Calculated properties

Li2Pt (space group Fm-3m, no. 225) by r2SCAN meta-GGA => density 6.79 g/cm³, energy above competing phases 328 meV/atom, cohesive energy 3.17 eV/atom